DFT results

At the RPBE on r2SCAN geometries level, Mn_Ag at the ISF on the (111) plane in Ag (space group Fm-3m) (remark: not checked against measurements) shows a ΔE_seg (site adjacent to the fault plane, nearest position, negative = segregation favored) of 0.005 eV. According to DFT (r2SCAN), O vacancy with 2 added H atoms near the amorphous HfO2/amorphous In2O3 interface (0.0 angstroms inside the HfO2 (amorphous) from interface 1) (remark: one site in one model; a lower structure may be missing; the passivant doesn't stay bonded at the defect; a nearby site is lower; a lower state of another sort isn't counted; its depth differs with its charge; not checked against measurements) has an energy required to remove 2 H as free atoms, with E_F at the VBM of amorphous In2O3 of 8.86 eV, a −ΔE for the capture of 2 free H atoms, E_F at midgap of a-In2O3 of 7.73 eV and an energy released on binding 2 free H atoms, for E_F = E_CBM of amorphous In2O3 of 6.61 eV. According to ωB97X-D3(BJ), an intermediate in the gas-phase ligand-exchange reaction RhCl(CO)2 + AlH3 → RhH(CO)2 + AlH2Cl (on the singlet surface, new bonds made with the old ones still present) has a S_rel (298 K, 1 bar, separated reactants as zero) of -154.3 J/(mol K), a Rh–Al bond length (additional bond between the reactants) of 2.73 angstrom, a Mayer bond order for the additional inter-reactant Rh-Al bond of 0.26 and a net Hirshfeld charge on the first reactant moiety of 0.09 e. According to DFT (r2SCAN), the 90° Lomer dislocation in InAs (indium arsenide) (space group F-43m) (Burgers vector 1/2⟨110⟩, line along ⟨110⟩, glide plane (001), core structure: 5/7 ring, dipole array with cores 21 Å apart) (remark: not checked against measurements; the cell has little or no gap, so it may not be converged; depends a little on where the elastic correction puts the line; the crystal between the cell's cores is strongly sheared) has an E_core (r_c = b, mean of As and In cores) of 0.210 eV/Å. According to ωB97X-D3(BJ), gaseous TiHCl⁺ (doublet, cation of: chlorohydridotitanium) has a zero-point energy E_ZP of 0.175 eV. At the r2SCAN+rVV10 level, P42/nmc-phase ZrO2 with 6.25% Y and 3.12% Ti cation substitution, compensated by vacancies on 1.56% of the O sites (no applied stress, one SQS realization with cell contents Zr29Y2TiO63) (remark: this method missed its lab check) shows an energy difference from the polar Pca2_1 phase, E − E(Pca2_1) of -15.3 meV per formula unit. At the r2SCAN+rVV10 level, a C atom (in C2H5Zn; bonded to 2 H, C and Zn) of the adsorbed product of the step O-H* + ZnEt2 → O-ZnEt* + C2H6 on (0001)-oriented wurtzite-phase ZnO, surface-hydroxylated to 5.6 bridging OH groups/nm² (at a coverage of 0.92/nm²) (remark: the slab has an unscreened polarization field; the product may have lower forms) shows a minimum bond distance r_min(C–H) of 1.09 angstrom, a longest C-H bond distance of 1.10 angstrom, a carbon–carbon bond length of 1.53 angstrom, a bond distance R(C–Zn) of 1.96 angstrom and a vertical position with respect to the top non-H surface atom prior to adsorption of 2.4 angstrom. At the r2SCAN+rVV10 level, one Al atom on free-standing graphene with a single C vacancy (remark: this method missed its lab check) shows an E_ads at the most favorable site, referenced to the isolated atom, positive for binding of 5.59 eV, an energy at the penetration transition state, referenced to the free atom of -4.21 eV, a ΔE at the most stable site vs. bulk Al of -1.86 eV, an E_TS for penetration vs. bulk Al of -0.47 eV, a most favourable site energy, adatom on the perfect sheet taken as zero of -4.52 eV and a ΔE_TS for passing through the sheet (ref. adatom on pristine sheet) of -3.13 eV. According to DFT (r2SCAN), an In atom (bonded to 5 O at 2.07 to 2.33 Å) (the lower in coupling of 2 such) in melt-quenched amorphous InGaZnO4 (quench rate 270 K/ps) (pristine, quenched model 4) (remark: such values missed their lab check, which had only other elements; a learned potential made the glass) has a quadrupole coupling constant C_Q of ¹¹⁵In of 151 MHz and an EFG tensor asymmetry of 0.83. At the hybrid DFT (HSE06) level, polar orthorhombic HfO2 (No. 29) with 9.38% of the anions replaced by N and 4.69% of the O sites vacant to balance charge (relaxed lattice, Hf32O55N6 simulation cell) (remark: not checked against measurements; the polar phase is strongly distorted) shows a mean optical dielectric constant of 4.63. At the ωB97X-D3(BJ) level, gaseous HfBr(NMe2)3⁻ (doublet, anion of: bromotris(dimethylamido)hafnium) (remark: the ion is at best metastable) shows a Hirshfeld atomic charge of Hf of 0.45 e, a Hirshfeld atomic charge of Br of -0.41 e, a lowest Hirshfeld group charge among the N(CH3)2 ligands of -0.36 e, a max q_Hirshfeld(NMe2 ligand) of -0.32 e, a Hirshfeld atomic spin population of hafnium of 0.77 and a Hirshfeld atomic spin population of bromine of 0.05. According to ωB97M-V/C-PCM//B3LYP-D4, the reaction HF + SiCl(SiH3)3 → HCl + SiF(SiH3)3 in aqueous solution (pure water as a continuum only, non-dissociated solutes at 1 mol/L) (remark: checked against only a few measurements) has a ΔG_rxn at 25 °C of -12.8 kJ mol⁻¹. At the scalar-relativistic r2SCAN level, an isolated pair of neutral C and F atoms (lowest electronic state found, the interaction energy over the bare nuclei's repulsion) (remark: not checked against measurements) shows a screening function Φ(R = 0.05 Å) of 0.718, a screening function Φ(R = 0.07 Å) of 0.644, a screening function Φ(R = 0.1 Å) of 0.551, a screening function Φ(R = 0.125 Å) of 0.485, a screening function Φ(R = 0.15 Å) of 0.427 and a screening function Φ(R = 0.2 Å) of 0.335. According to ωB97X-D3(BJ), gaseous CrBr3⁻ (quintet, anion of: chromium tribromide) has a harmonic wave number ν̃ of vibration 1 of 6 in order of increasing energy of 39 cm⁻¹, a harmonic wave number ν̃ of vibration 2 of 6 in order of increasing energy of 58 cm⁻¹, a harmonic wave number ν̃ of vibration 3 of 6 in order of increasing energy of 95 cm⁻¹, a harmonic wave number ν̃ of vibration 4 of 6 in order of increasing energy of 180 cm⁻¹, a harmonic wave number ν̃ of vibration 5 of 6 in order of increasing energy of 300 cm⁻¹ and a harmonic wave number ν̃ of vibration 6 of 6 in order of increasing energy of 318 cm⁻¹. At the HISS level, H_i near the a-HfO2/1L-WSe2 interface (0.3 Å into the monolayer WSe2 from interface 1, bonded to 1 O at charge +1, bonded to 1 Hf at charge -1) (remark: one site in one model; its depth differs with its charge; the same calculation in HSE06 missed its lab check) shows a defect level (+1/-1) above the valence band edge of monolayer WSe2 of 1.41 eV. According to ωB97M-V/SMD//B3LYP-D4, the aqueous cleavage of the Si-As bond of Si(OH)3-AsH2 (a cluster model of arsenic-doped silicon) by water (in neat water with 3 additional explicit waters, associative route) (remark: this method missed its lab check) has a Gibbs free energy barrier at 25 °C (largest rise from the reactants or any preceding minimum) of 72.9 kJ mol⁻¹ and a log10 of the Eyring rate constant per bond (s⁻¹) in pure water at 25 °C of 0.0.